Simulation summary

formula, symmetry, functional, volume [Å³ per atom]
tetragonal ScPd2Si2, I4/mmm, r²SCAN, 16.0
RbSeS4, P-1, r²SCAN+rVV10, 27.9